Calculated properties

Crystal; Space group; System; Method; Remark; Result
monoclinic AgSbS2; No. 15; +1.5% uniaxial strain parallel to [001]; MACE-MPA-0 (machine-learned potential); -; "strain energy 0.514 meV per atom; uniaxial stress (tension positive) 0.442 GPa"
rock-salt PbSe; -; uniaxially strained by -3% along [111], zero transverse strain; PET-OMAD-S (machine-learned potential); -; "strain energy 4.959 meV per atom; uniaxial stress (tension positive) -1.880 GPa"
rhombohedral Mn2ZrTiO6; No. 146; (0001) biaxial strain, ε = +3.6%; PBEsol; "not the ground state; doubtful"; strain energy 26.18 meV per atom
tausonite (SrTiO3); -; uniaxially strained by +2.4% along [111], zero transverse strain; PBEsol; -; "strain energy 6.731 meV per atom; uniaxial stress (tension positive) 7.630 GPa"
tetragonal NbO2; No. 88; (001) biaxial strain, ε = -1.5%; PBEsol; -; "strain energy 5.928 meV per atom; average in-plane stress (tensile positive) -5.261 GPa"
SnPtS4; P2/m; -1.5% biaxial strain in the (001) plane; MACE-MPA-0+D3(BJ) (machine-learned potential); -; "strain energy 2.851 meV per atom; average in-plane stress (tensile positive) -1.504 GPa"
monoclinic ordered In0.75Al0.25As; No. 8; (001) biaxial strain, ε = -1.5%; PBE; -; "strain energy 3.578 meV per atom; average in-plane stress (tensile positive) -1.404 GPa"
BaSrTi2O6; Amm2; -2.4% biaxial strain in the (001) plane; rigid-ion Morse (force field); doubtful; "strain energy 16.53 meV per atom; average in-plane stress (tensile positive) -9.196 GPa"
LiF; Fm-3m; +1% uniaxial strain along [001]; PBE; -; "strain energy 0.121 meV per atom; uniaxial stress (tension positive) 0.822 GPa"
BaSrZr2O6; Amm2; +3% biaxial strain in the (010) plane; PBE; doubtful; strain energy 20.36 meV per atom
rhombohedral Ge3BiGaTe6; No. 160; (0001) biaxial strain, ε = -1.2%; rev-vdW-DF2; -; "strain energy 1.835 meV per atom; average in-plane stress (tensile positive) -0.797 GPa"
Al2NAs; Pmn21; +1% uniaxial strain along [100]; PET-MAD-S 1.6 (machine-learned potential); -; "strain energy 0.709 meV per atom; uniaxial stress (tension positive) 1.430 GPa"